{"formula": "Pd2Sb", "sg": "Cc", "xc": "LDA", "mean density of states in a window of roughly ±0.4 eV centred on EF [states/eV per atom]": 0.314}
{"formula": "Mo₃Ta₅", "sg": "P4/mmm", "xc": "r²SCAN", "mean density of states in a window of roughly ±0.4 eV centred on EF [states/eV per atom]": 0.897}
{"formula": "Y4Lu4C3N", "sg": "C2/m", "xc": "BLYP", "mean density of states in a window of roughly ±0.4 eV centred on EF [states/eV per atom]": 0.745}
{"formula": "B4NP2As", "sg": "Cm", "case": "(010) surface, 7.6 Å film", "xc": "r²SCAN", "electron affinity χ [eV]": 4.46}
{"formula": "CdZnCs₄Sb₂H₂", "sg": "Pm", "xc": "PBEsol", "effective mass of electrons [m0]": 0.40}
{"formula": "GeS (germanium(II) sulfide)", "sg": "Amm2", "case": "neutral Ge_S (4-fold site), calculated in a cell of 24 atoms", "xc": "r²SCAN+rVV10", "mean density of states in a window of roughly ±0.4 eV centred on EF [states/eV per atom]": 0.197}
{"formula": "BiCaBa₂O₆", "sg": "R3̄", "case": "Na_Ca, substituted fraction x = 1/4", "xc": "vdW-DF2", "mean density of states in a window of roughly ±0.4 eV centred on EF [states/eV per atom]": 0.961}
{"formula": "ZrSe2Br2", "sg": "C2/m", "case": "neutral Se vacancy (site 2 of 2), 30-atom cell, from the pure elements", "xc": "HSE06+D3(BJ)", "remark": "doubtful: it includes the strain energy of another functional's geometry", "defect formation enthalpy ΔHf [eV]": 0.62}
{"formula": "GaPdY₂", "sg": "P4/mmm", "xc": "LDA", "remark": "doubtful: it includes the strain energy of another functional's geometry", "formation energy per atom [eV per atom]": -0.75}
{"formula": "CoNiGe", "sg": "Pmc21", "case": "(100) surface, 9.4 Å film", "xc": "r²SCAN", "E_vac − EF [eV]": 4.75}
{"formula": "Co2Pt2Ni5", "sg": "C2/m", "case": "(100) surface, 10.2 Å film", "xc": "HISS", "calculated energy band gap [eV]": 0.00}
{"formula": "ordered Ge₀.₆Si₀.₄", "sg": "I4̄m2", "case": "Al_Si (site 1 of 2), substituted fraction x = 1/20", "xc": "PBEsol", "ΔE_sub [eV]": 0.44}
{"formula": "InSb₂Te₄", "sg": "R3̄m", "case": "2D sheet, number of layers: 2", "xc": "HSE06+D3(BJ)", "calculated energy band gap [eV]": 0.00}
{"formula": "MgAgCu2", "sg": "I-4m2", "case": "(100) surface, 7.7 Å film", "xc": "LDA", "remark": "doubtful", "mean density of states in a window of roughly ±0.2 eV centred on EF [states/eV per atom]": 0.329}
{"formula": "Mo₆WNb₃", "sg": "P2₁/m", "xc": "r²SCAN", "cell volume per atom [A^3/atom]": 16.3}
{"formula": "WCr₃V₈", "sg": "C2/m", "xc": "SevenNet-l3i5 (machine-learned potential)", "formation energy per atom [eV per atom]": -0.07}
{"formula": "Al2Se3", "sg": "Cm", "xc": "r²SCAN", "effective mass of electrons [m0]": 0.37}
{"formula": "Pt₂SnVSe₈", "sg": "C2/m", "case": "2D sheet, 1L", "xc": "rVV10", "remark": "doubtful: differences from other cells or methods may come from unequal k-meshes, smearings or other settings", "degree of spin polarisation around EF [%]": 79.15}
{"formula": "AlPtLaSi₂(100) surface", "sg": "I4mm", "case": "film thickness 10.9 Å", "xc": "HSE06", "remark": "doubtful: it includes the strain energy of another functional's geometry", "E_surf [J m⁻²]": 1.07}
{"formula": "AgNi₂Co₃", "sg": "P6̄m2", "xc": "r²SCAN", "mean density of states in a window of roughly ±0.2 eV centred on EF [states/eV per atom]": 0.800, "degree of spin polarisation around EF [%]": -65.75, "modulus of rigidity (Hill average) [GPa]": 66.50, "VRH-averaged elastic modulus E [GPa]": 178.0, "elastic modulus C11 [GPa]": 315.2, "elastic modulus C12 [GPa]": 159.7}
{"formula": "PtCo₄Fe₃", "sg": "I4/mmm", "xc": "HSEsol", "mean density of states in a window of roughly ±0.4 eV centred on EF [states/eV per atom]": 0.377, "degree of spin polarisation around EF [%]": -42.09, "maximum spin magnetic moment on a single atom [μB]": 3.414}
{"formula": "rhombohedral BiFeO3", "sg": "R3c", "case": "Be substituting for Fe, 1 in 8", "xc": "PBEsol", "ΔE_sub [eV]": -1.62}
{"formula": "Rh₅BeMg₂B₂", "sg": "P4/mbm", "case": "C_B, substituted fraction x = 1/8", "xc": "optPBE-vdW", "mean density of states in a window of roughly ±0.4 eV centred on EF [states/eV per atom]": 0.347}
{"formula": "Cu3Au-type Pt₃Mg", "xc": "PET-OMat-S (machine-learned potential)", "longitudinal acoustic velocity (polycrystalline average) [km s⁻¹]": 4.027, "shear sound speed (polycrystalline) [km s⁻¹]": 1.967, "elastic-constant Debye temperature TD [K]": 263.7}
{"formula": "VCrRbCl₆", "sg": "P312", "xc": "HSE12s", "net magnetization [Bohr magnetons per atom]": 0.67}
{"formula": "TiWO₄(110) surface", "sg": "I4₁md", "case": "film thickness 11.9 Å", "xc": "HSE06", "calculated energy band gap [eV]": 0.00}
{"formula": "Ir₂Nb₂Ca", "sg": "I4/mmm", "xc": "HISS", "mean density of states in a window of roughly ±0.4 eV centred on EF [states/eV per atom]": 0.369}
{"formula": "Al3AsSb2", "sg": "P63mc", "case": "(10-10) surface, 3.7 Å film", "xc": "MGGAC", "electron affinity χ [eV]": 3.13}
{"formula": "Sn₂Ga₃PtY₃", "sg": "P6̄2m", "xc": "SG4", "remark": "doubtful: it includes the strain energy of another functional's geometry", "formation energy per atom [eV per atom]": -0.81}
{"formula": "PbGa₂Br₆", "sg": "R3", "case": "neutral Pb_Ga (site 1 of 2), calculated in a cell of 36 atoms", "xc": "r²SCAN+D3(BJ)", "average outward displacement of the defect's nearest neighbors [Å]": -0.117, "greatest distance moved by any host atom [Å]": 0.591}
{"formula": "Bi₂CdSr₂", "sg": "Cmc2₁", "xc": "MACE-MPA-0 (machine-learned potential)", "bulk modulus K [GPa]": 24}
{"formula": "Ta₄Hf₃C₇", "sg": "P1̄", "xc": "r²SCAN", "lattice constant a [Å]": 3.201, "lattice parameter b [Å]": 5.555, "lattice constant c [Å]": 9.605}